BEEF-vdW on rev-vdW-DF2 geometries run on bare (0001)-oriented rhenium surface, ordered monolayer of the phosphonic acid C12H27O3P (R-PO(OH)2 → RPO3H* + ½ H2, R = dodecyl), packing density 4.36 molecules/nm², 2 per supercell (remark: this kind of calculation missed its lab check; such changes were mostly too negative) finished: change in work function on coating = -2.45 eV
r²SCAN+rVV10 on rev-vdW-DF2 geometries run on bare wurtzite ZnO(10-10), ordered monolayer of the thiol C11H24OS (R-SH → RS* + H*, R = 11-hydroxyundecyl, H* on a surface anion), packing density 3.98 molecules/nm², 2 per supercell (remark: this kind of calculation missed its lab check; such changes were mostly too negative) finished: change in work function on coating (the step in the vacuum level, with no band bending) = -0.87 eV
r²SCAN+rVV10 on rev-vdW-DF2 geometries run on bare rutile SnO2(110), ordered monolayer of the sulfonic acid C8H18O3S (R-SO3H → RSO3* + H*, R = octyl, H* on a surface anion), packing density 2.33 molecules/nm², 1 per supercell (remark: this kind of calculation missed its lab check; sensitive to the slab's thickness; such changes were mostly too negative) finished: change in work function on coating (the step in the vacuum level, with no band bending) = -1.25 eV
r²SCAN+rVV10 on rev-vdW-DF2 geometries run on bare (110)-oriented niobium surface, ordered monolayer of the carboxylic acid C9H18O2 (R-COOH → RCOO* + ½ H2, R = octyl), packing density 3.72 molecules/nm², 2 per supercell (remark: this kind of calculation missed its lab check; such changes were mostly too negative; a carboxylate has bent over, and binds through its carbon too) finished: change in work function on coating = -1.17 eV